{"formula": "B₂NAs", "sg": "No. 187", "xc": "DFT (LDA)", "electron effective mass [m₀]": 0.09}
{"formula": "wurtzite aluminum phosphide", "case": "fixed GaP cell", "xc": "r2SCAN+D3(BJ)", "electron effective mass [m₀]": 0.32}
{"formula": "α-zinc orthovanadate", "case": "+0.8% (100) biaxial strain", "xc": "DFT (r2SCAN)", "remark": "doubtful", "electron effective mass [m₀]": 3.21}
{"formula": "CaMg2N2", "sg": "P-3m1", "xc": "DFT (PBE)", "electron effective mass [m₀]": 0.21}
{"formula": "CdZn₇O₈", "sg": "No. 38", "xc": "DFT (r2SCAN)", "electron effective mass [m₀]": 0.16}
{"formula": "tetragonal thallium indium ditelluride", "sg": "No. 140", "xc": "DFT (LDA)", "electron effective mass [m₀]": 0.16}
{"formula": "HZO", "sg": "No. 7", "xc": "LDA+U", "electron effective mass [m₀]": 1.84}
{"formula": "InGaN₂", "sg": "No. 156", "case": "+1.2% [0001]/[1-100] shear strain", "xc": "DFT (LDA)", "electron effective mass [m₀]": 0.07}
{"formula": "Na2Sn2O3", "sg": "R-3m", "xc": "DFT (PBEsol)", "electron effective mass [m₀]": 0.30}
{"formula": "CdZnTe₂", "sg": "No. 156", "case": "+1.6% (0001) biaxial strain", "xc": "DFT (PBEsol)", "electron effective mass [m₀]": 0.07}
{"formula": "β-tin nitride", "case": "uniaxial ε_[0001] = -4.5%, ε_⊥ = 0", "xc": "DFT (PBEsol)", "remark": "doubtful: the gap is so narrow that the bands may be inverted", "electron effective mass [m₀]": 0.10}
{"formula": "ZrTi2GeO8", "sg": "P2", "case": "+3% uniaxial strain along [010]", "xc": "GLLB-SC", "electron effective mass [m₀]": 1.62}
{"formula": "gaspéite (nickel carbonate)", "case": "-1% [11-20] uniaxial strain", "xc": "DFT (PBEsol)", "remark": "doubtful", "electron effective mass [m₀]": 5.62}
{"formula": "GaAlO₃", "sg": "No. 146", "case": "+2.25% biaxial (0001) strain at constant perpendicular cell length", "xc": "DFT (PBE)", "electron effective mass [m₀]": 0.30}
{"formula": "GaInY₂N₄", "sg": "No. 10", "xc": "DFT (PBE)", "electron effective mass [m₀]": 0.21}
{"formula": "soda niter (sodium nitrate)", "case": "+1% [11-20] uniaxial strain", "xc": "DFT (PBE)", "electron effective mass [m₀]": 2.42}
{"formula": "HfZrSn₂S₈", "sg": "No. 6", "case": "+1% (001) biaxial strain", "xc": "r2SCAN+D3(BJ)", "electron effective mass [m₀]": 0.81}
{"formula": "Pb2SnTiO6", "sg": "P4mm", "xc": "rev-vdW-DF2", "electron effective mass [m₀]": 0.55}
{"formula": "Cu₂ScAlO₄", "sg": "No. 12", "xc": "PBE+U", "electron effective mass [m₀]": 0.57}
{"formula": "MgTe", "sg": "Fm-3m", "xc": "DFT (PBEsol)", "electron effective mass [m₀]": 0.21}
{"formula": "monoclinic zirconia", "case": "+0.75% [010] uniaxial strain", "xc": "DFT (PBEsol)", "electron effective mass [m₀]": 1.31}
{"formula": "SnSi₇C₈", "sg": "No. 6", "xc": "DFT (LDA)", "electron effective mass [m₀]": 0.35}
{"formula": "HfGeO4", "sg": "P321", "case": "at 0.5 GPa", "xc": "DFT (r2SCAN)", "electron effective mass [m₀]": 0.62}
{"formula": "Li₇TaO₆", "sg": "No. 146", "case": "+4.5% [0001] uniaxial strain", "xc": "DFT (r2SCAN)", "electron effective mass [m₀]": 2.34}
{"formula": "Al₄Te₂SeS", "sg": "No. 143", "xc": "DFT (LDA)", "electron effective mass [m₀]": 0.52}
{"formula": "AlTaO4", "sg": "Cmc21", "xc": "DFT (PBEsol)", "remark": "doubtful", "electron effective mass [m₀]": 2.17}
{"formula": "Lu2InGaO6", "sg": "P-6m2", "xc": "DFT (r2SCAN)", "electron effective mass [m₀]": 0.36}
{"formula": "SrAl₂TiO₆", "sg": "No. 155", "xc": "DFT (PBEsol)", "remark": "doubtful", "electron effective mass [m₀]": 1.56}
{"formula": "cesium hexafluorosilicate", "sg": "No. 225", "xc": "rev-vdW-DF2", "electron effective mass [m₀]": 0.51}
{"formula": "W₃MoSe₈", "sg": "No. 44", "case": "-1% (001) biaxial strain", "xc": "PBE+D3(BJ)", "remark": "doubtful", "electron effective mass [m₀]": 0.46}
{"formula": "TeMoO6", "sg": "P4/mbm", "case": "at 20 GPa", "xc": "GLLB-SC", "remark": "doubtful", "electron effective mass [m₀]": 0.29}
{"formula": "GeZn₂O₃", "sg": "No. 156", "xc": "DFT (PBE)", "remark": "doubtful", "electron effective mass [m₀]": 0.29}